[transition-state theory on RPBE//r2SCAN+rVV10] otherwise H-passivated Ge(110) surface, reaction SiH2CH3* → SiH* + CH4(g) (elimination from an adsorbed fragment; the group's CH3 leaves with one of its own H atoms) at two bonded surface atoms (Ge-SiH2CH3 and Ge-H), 1.36 nm² cell (remark: not checked against measurements): log10 of the rate constant of crossing the barrier in s⁻¹ (from the start of the path, 300 °C) = -9.2, log10 of the rate constant of crossing the barrier in s⁻¹ (from the start of the path, 400 °C) = -5.8, log10 of the rate constant of crossing the barrier in s⁻¹ (from the start of the path, 500 °C) = -3.3
[DFT-HSE06] hafnium oxide [Pca21], Ti atom occupying a Hf lattice site (Ti_Hf), net spin 0 μB at charge 0 and 1 μB at charge -1: transition level above valence band (0/-1) = 3.72 eV, transition level below conduction band (0/-1) = 2.36 eV
[r2SCAN (VASP)] gold [Fm-3m], substitutional Li on the Au site at the (111) intrinsic stacking fault, relative to its site in the bulk (remark: not checked against measurements): site energy (1.2 Å from the fault's middle, in hexagonal stacking) = 0.025 eV, site energy (3.6 Å from the fault's middle, in cubic stacking) = 0.007 eV, site energy (6.0 Å from the fault's middle, in cubic stacking) = 0.002 eV, site energy (10.7 Å from the fault's middle, in cubic stacking) = 0.000 eV
[a collision-limit estimate on ωB97M(2)//PBE0-D3(BJ)] gas-phase reaction RuH2(PF3)4 → RuH(PF3)4 + H (remark: not checked against measurements): log10 of an upper bound on the high-pressure rate constant in s⁻¹ (200 °C) = -19.7, log10 of an upper bound on the high-pressure rate constant in s⁻¹ (300 °C) = -13.4, log10 of an upper bound on the high-pressure rate constant in s⁻¹ (400 °C) = -8.9
[DFT (LDA)] Gd-doped wurtzite GaN with Gd on 50% of cation sites, stress-free, one quasi-random Ga24Gd24N48 cell (remark: not checked against measurements): static permittivity perpendicular to c (at fixed strain) = 13.57, static permittivity along c (at fixed strain) = 17.72
[HSE06-D3(BJ)//r2SCAN+rVV10] Cu2O(100) with 5.6×10¹⁴ cm⁻² bridging OH (copper native oxide model), reaction OH* + aniline → NHPh* + H2O, 1.43 nm² cell (remark: not checked against measurements): reaction energy (from the separated reactants to the adsorbed products) = -1.00 eV, reaction energy (from the separated reactants to the separated products) = -0.48 eV, desorption energy of the gaseous product = 0.52 eV
[r2SCAN with semicore states] amorphous phase of In-Ga-Zn-O with 3:2:1 cation stoichiometry, O atom (bonded to 2 Ga and 1 Zn at 1.83 to 1.94 Å), defect-free, quenched sample 2 (remark: such values missed their lab check; a learned potential made the glass): quadrupole coupling C_Q of ¹⁷O = 4.65 MHz
[ωB97M-V//ωB97X-D3(BJ)] gaseous Sn(NMe2)⁻, triplet, anion of: (dimethylamido)tin (remark: the singlet is spin-contaminated, so the true gap is probably about twice this): electronic energy of the singlet relative to the triplet = 0.12 eV
[transition-state theory on optB88-vdW//r2SCAN+rVV10] model of the native oxide film on cobalt, wurtzite CoO(0001) with bridging OH at a surface density of 5.7 nm⁻², reaction Ru(EtCp)2 → C14H17Ru* + H* (by C-H scission, and then H2O leaves to the gas; Ru(EtCp)2 = bis(ethylcyclopentadienyl)ruthenium) at a full inhibitor layer of acetylacetone (enol) (bound by Hacac + OH* → C5H7O2* + H2O; 2.8 per nm²), less one molecule per cell,, 1.40 nm² cell, gas at 10 Pa (remark: not checked against measurements; this method nearly closes the oxide's gap; with estimated vibrations): Arrhenius activation energy of desorption of the gaseous product (250 °C) = 0.67 eV, log10 of the rate constant of desorption of the gaseous product in s⁻¹ (250 °C) = 10.7
[r2SCAN-D4//ωB97X-D3(BJ)] gas-phase dissociative ionization e⁻ + HfCp(NH2)3 → HfCp(NH2)2⁺ + NH2 + 2 e⁻ (remark: not checked against measurements): thermochemical threshold energy at 0 K = 9.78 eV
[PBE0-D3(BJ)] gas-phase reaction B(NMe2)2 → B(NMe2) + NMe2 (remark: not checked against measurements): bond dissociation enthalpy at 298 K = 339.8 kJ/mol, reaction entropy at 298 K and 1 bar = 176 J/(mol K)
[DFT-PBEsol] H migration in bulk fcc Al (remark: the same calculation in r2SCAN missed its lab check): activation energy including any defect formation = 0.17 eV
[RPBE] tantalum adatom on the Si termination of CuAl2-type Ta2Si(211), ideal cut (remark: the same calculation in r2SCAN missed its lab check on pure metals' adatoms; its lowest form is Ta on Si's site plus Si adatom; another, rearranged cut of this plane is lower; this ideal face wouldn't be stable in equilibrium): migration barrier counted from the lowest metastable state on its path (across [-111]) = 2.06 eV, saddle-point energy relative to the unreconstructed defect (across [-111]) = 1.86 eV
[DFT-r2SCAN] Sb at the fcc Cu Σ9 (221)[1-10] symmetric tilt GB, one solute atom per 0.77 nm² (remark: not checked against measurements): free-surface segregation energy from a substitutional site in bulk Cu (negative if bound) (solute at its most stable site on either fracture surface) = -2.23 eV
[DFT (LDA)] In-doped wurtzite AlN with In on 41.7% of cation sites, stress-free, one quasi-random Al28In20N48 cell: static permittivity perpendicular to c (at fixed strain) = 9.77, static permittivity along c (at fixed strain) = 11.10
[LAK on r2SCAN geometries] low-density amorphous InGaZnO4 (5.53 g/cm³), Ga atom (bonded to 4 O; 3.51 Å from the defect) at interstitial H (charge -1; as H on metal; nearest metals Zn at 1.6 Å, Ga at 2.0 Å, Zn at 3.0 Å, Zn at 3.1 Å and In at 3.2 Å) (remark: such values missed their lab check; a learned potential made the glass; usually not the lowest form at this charge): quadrupole coupling C_Q of ⁷¹Ga = -15.7 MHz